According to DFT-PBEsol, GaSc3N4 (Pm) has a hole mass (harmonic mean over directions) of 0.387 m_e. According to DFT (r2SCAN), monoclinic TiSiC2 (Cm) (+2.4% biaxial strain in the (001) plane, other dimensions held) has a hole mass (harmonic mean over directions) of 1.008 m_e. At the DFT (LDA) level, tetragonal SnZrBa2O6 (P4/mmm) (+2.4% biaxial strain in the (001) plane) (remark: doubtful) shows a hole mass (harmonic mean over directions) of 1.105 m_e. At the WC level, monoclinic Ag4NaBr5 (C2/m) (+0.8% biaxial strain in the (001) plane) (remark: doubtful) shows a hole mass (harmonic mean over directions) of 0.655 m_e. According to r2SCAN+rVV10, ScTaO4 (Pnc2) has a hole mass (harmonic mean over directions) of 2.772 m_e, a shear modulus (Hill average) of 79.18 GPa, a Young's modulus (Hill average) of 208.4 GPa, a Poisson's ratio (Hill average) of 0.316 and a longitudinal speed of sound in a polycrystal of 6.510 km/s. According to DFT-PBEsol, Mg2CdZnSe4 (R-3m) (remark: doubtful) has a hole mass (harmonic mean over directions) of 0.604 m_e. At the DFT-PBEsol level, monoclinic Sn4SSe2Te (Pm) shows a hole mass (harmonic mean over directions) of 0.418 m_e. At the DFT (r2SCAN) level, orthorhombic ordered Sr0.75Ca0.25Se (Cmmm) shows a hole mass (harmonic mean over directions) of 0.458 m_e. At the DFT (r2SCAN) level, trigonal ordered Cd0.5Zn0.5Te (P3m1) (+2% biaxial strain in the (0001) plane, other dimensions held) shows a hole mass (harmonic mean over directions) of 0.248 m_e, an energy relative to the unstrained cell of 6.980 meV/atom and a mean in-plane stress, positive in tension of 1.809 GPa. At the DFT (r2SCAN) level, Rb3Cl2Br (P-6m2) (remark: doubtful) shows a hole mass (harmonic mean over directions) of 2.745 m_e. According to r2SCAN+D3(BJ), monoclinic BiSbSe3 (C2/m) has a hole mass (harmonic mean over directions) of 0.565 m_e. At the DFT-PBE level, MoWTe4 (P-6m2) (remark: doubtful) shows a hole mass (harmonic mean over directions) of 0.550 m_e. At the DFT (r2SCAN) level, tetragonal ordered CdTe0.5Se0.5 (P-4m2) (-1.2% biaxial strain in the (110) plane) shows a hole mass (harmonic mean over directions) of 0.217 m_e, an energy relative to the unstrained cell of 1.221 meV/atom and a mean in-plane stress, positive in tension of -0.512 GPa. According to DFT-PBEsol, rhombohedral ZnK4AsP (R3m) (+3% uniaxial strain along [11-20], other dimensions held) (remark: doubtful) has a hole mass (harmonic mean over directions) of 2.147 m_e. At the PBE+D2 level, trigonal ordered MoSe1.5Te0.5 (P3m1) (+2.4% biaxial strain in the (0001) plane) shows a hole mass (harmonic mean over directions) of 0.878 m_e. At the DFT-PBEsol level, rhombohedral AlGa2GdO6 (R3) (remark: doubtful) shows a hole mass (harmonic mean over directions) of 3.663 m_e.